Computed values

When the (001) surface plane of tetragonal In3Ru [#136] (t_film = 7.2 Å) is calculated with GGA-PBE (remark: doubtful: it includes the strain energy of another functional's geometry), the surface energy is 1.25 J/m².
We ran r2SCAN meta-GGA on the (110) surface of HfZrNbN3 [I4mm] (6.7 Å film) and found that its work function is 2.32 eV.